Computed values

crystal; space group; case; theory; remark; result
Si₃H₈* scission to SiH₃SiHSiH₃* + H* on Si-terminated PtSi (011) (axis convention b < a < c) precovered by 15.8 Si nm⁻²; -; 1.58 nm² surface supercell; harmonic transition-state theory on r²SCAN+rVV10//rev-vdW-DF2; "the same calculation in rev-vdW-DF2 missed its lab check on clean surfaces' barriers; the surface itself rearranges; the layer rearranges into a lower form than its reference; an adsorbed state may be short-lived; the search may have missed a lower arrangement of the layer"; log10 of the site-normalized backward rate constant in s⁻¹ at unit coverages, 300 °C -4.2
carbon; Fd3̄m, #227; Pt substitutional (Pt_C), μ_tot(q = +1) = 1 μB, μ_tot(q = 0) = 0 μB; HISS; "the spin is unsure; such values missed their lab check"; emission linewidth at 0 K for hole capture by the 0 charge state 0.23 eV
orthorhombic Hf0.5Zr0.5O2 between W(001) electrodes; -; "O atom (bonded to 2 Zr at 2.02 to 2.15 Å and 1 Hf at 2.29 Å; 2.1 Å from the defect's centre; 4.0 Å into the orthorhombic Hf0.5Zr0.5O2 from the electrode's outer plane that the polarization points towards) at an O vacancy (2.0 Å into the orthorhombic Hf0.5Zr0.5O2 from the electrode's outer plane that the polarization points towards) in a stack"; LAK ΔSCF on r²SCAN geometries; "atoms' shifts narrowly missed their lab check; one small model of the interface"; O 1s BE shift vs. the same atom without the defect -0.10 eV
SiC; P63mc; F on C's site at the C core of the Frank partial of vacancy type, 4H polytype, Burgers vector 1/4[0001], line along ⟨11-20⟩, fault plane (0001), lowest core structure found, one defect per 12.3 Å of line; HSE06 on r²SCAN geometries; the same calculation in r2SCAN missed its lab check in Si; "defect–dislocation interaction energy at defect charge q = +1, with attraction counted as positive 4.05 eV; defect–dislocation interaction energy at defect charge q = 0, with attraction counted as positive 5.29 eV"
amorphous In-Zn oxide (In:Zn = 1:2); -; "O atom (bonded to 2 In and 2 Zn; to 2 In and 3 Zn without the defect; 2.87 Å from the defect) at an O vacancy holding two H (charge +2; as one H on metal and a hydroxyl; the missing O was bonded to 2 In and 2 Zn; nearest metals In at 2.1 Å, Zn at 2.1 Å, Zn at 2.4 Å, In at 2.8 Å and Zn at 3.0 Å)"; r2SCAN; "such values missed their lab check; a learned potential made the glass"; "¹⁷O C_Q 1.90 MHz; quadrupolar asymmetry 0.67"
Ti₂AlN; P6₃/mmc, #194; vacancy-assisted Mn migration, on the Al sublattice, in a pair with one Al vacancy; r2SCAN; this method missed its lab check; diffusion activation energy at constant vacancy concentration 0.80 eV
the reaction Ti(C6H6)2* → Ti(C6H6)* + C6H6* on Si-terminated C54-TiSi2(111) precovered with 13.2 H per nm²; -; 1.82 nm² cell; harmonic transition-state theory on optB88-vdW//rev-vdW-DF2; "the same calculation in rev-vdW-DF2 missed its lab check on clean surfaces' barriers; the layer has a lower arrangement that the search missed; the surface itself rearranges; counts from the reactant's rearranged layer; the search may have missed a lower arrangement of the layer; may include a further rebuilding of the surface; any barrier to entering the layer is left out; DFT didn't follow the whole path; the saddle is mainly another motion than the bond's breaking; may be too fast, as any rise to the separated fragments isn't counted"; log10 of the reactive sticking probability at 300 °C, assuming no blocking by the layer -3.0
Mo diffusion along the Σ9 (221)[1-10] symmetric tilt grain boundary in fcc Rh; -; -; PBEsol; the same calculation in r2SCAN missed its lab check; segregation energy from the energetically most favorable site in bulk rhodium (negative if exothermic) -0.17 eV
Ta₄N₅; I4/m, #87; Cr hopping between interstitial positions; r2SCAN; -; "Bader charge of Cr in the lowest-energy configuration 1.49 e; local magnetic moment on Cr in the most stable configuration 2.23 μ_B; relaxation volume in the lowest-energy state 3.9 Å3; shortest Cr–N interatomic distance in the most stable configuration 2.10 Å"
1T-hafnium disulfide; P3̄m1, #164; Pd interstitial (Pdᵢ); DD-RSH-CAM; "a lower state may be missing; a further charge may be stable; this method missed its lab check"; "highest stable defect charge state 2 e; q_min (lowest stable charge state) 0.00 e"
iridium monosilicide; Pnma, #62; tantalum impurity atoms dissolved, chemical potentials bounded by the elemental phases or spontaneous vacancy formation, competing compounds not considered; RPBE on r²SCAN geometries; "the same calculation in r2SCAN missed its lab check; this route is in doubt"; "equilibrium activation energy for diffusion by the Ir vacancy mechanism, relative to its most stable site (Ir-rich limit) 5.41 eV; Q (V_Ir mechanism, equilibrium, Si-rich, from the most stable site) 3.14 eV"
2H-molybdenum diselenide; P6₃/mmc, #194; Cu substituting for Mo (Cu_Mo); DD-RSH-CAM; "less sure for a partly filled d or f shell; this method missed its lab check"; "acceptor ionization energy (0/-1) 0.31 eV; Ec − ε(0/-1) 1.08 eV; ε(-1/-2) − Ev 1.03 eV; Ec − ε(-1/-2) 0.36 eV"